When orthorhombic MnAlF5 (Immm) is calculated with r²SCAN+U, the quadrupole coupling size (Al) is 3.88 MHz and the highest NQR line (Al) is 1.10 MHz.
We ran r²SCAN+U on melilite-type K2CoV2O7 and found that its quadrupole coupling size (Co) is 55.5 MHz, its highest NQR line (Co) is 11.9 MHz, its field gradient Vzz (V) is 3.42 ×10²¹ V/m², its field gradient's asymmetry (V) is 0.61, its quadrupole coupling size (V) is 4.30 MHz and its highest NQR line (V) is 0.885 MHz.
We ran r2SCAN meta-GGA on tetragonal aluminum antimonate (I4_1md) and found that its quadrupole coupling size (Sb) is 77.8 MHz and its highest NQR line (Sb) is 21.1 MHz.
When tetragonal Zr4PdGe (P4/mcc) is calculated with r2SCAN meta-GGA, the quadrupole coupling size (Pd) is 99.9 MHz, the highest NQR line (Pd) is 30.0 MHz, the field gradient Vzz (Ge) is 13.3 ×10²¹ V/m², the field gradient's asymmetry (Ge) is 0.00, the quadrupole coupling size (Ge) is 62.9 MHz and the highest NQR line (Ge) is 10.5 MHz.
We ran r2SCAN meta-GGA on Ba2CaGa2 (R-3m) and found that its quadrupole coupling size (Ca) is 0.391 MHz, its highest NQR line (Ca) is 0.084 MHz, its field gradient Vzz (Ga) is -5.59 ×10²¹ V/m², its field gradient's asymmetry (Ga) is 0.00, its quadrupole coupling size (Ga) is 23.1 MHz and its highest NQR line (Ga) is 11.5 MHz.
We ran r2SCAN meta-GGA on orthorhombic BaSbO2F (Cmcm) and found that its quadrupole coupling size (Sb) is 455 MHz, its highest NQR line (Sb) is 135 MHz, its field gradient Vzz (O) is 6.88 ×10²¹ V/m², its field gradient's asymmetry (O) is 0.60, its quadrupole coupling size (O) is 4.26 MHz and its highest NQR line (O) is 1.20 MHz.
When trigonal Cs3CaMg2Cl9 (P-3m1) is calculated with r²SCAN+rVV10, the quadrupole coupling size (Mg) is 0.157 MHz and the highest NQR line (Mg) is 0.047 MHz.
When hexagonal Sr2NiZn2P3 (P6_3/mmc) is calculated with r2SCAN meta-GGA, the quadrupole coupling size (Zn) is 6.34 MHz and the highest NQR line (Zn) is 1.90 MHz.